Calculated properties

Q: What does HSE give for hexagonal Sr2CuAsS [P63/mmc]?
A: The calculated smallest valence-to-conduction band separation at the same k-point is 1.57 eV and the ρ is 4.68 g/cc.